DFT-r2SCAN gives Nb7S8 (#156) an absorption of a small sphere in water (400 to 700 nm) of 14 μm²/μm³ and an absorption of a small sphere in water (700 to 1350 nm) of 5.6 μm²/μm³.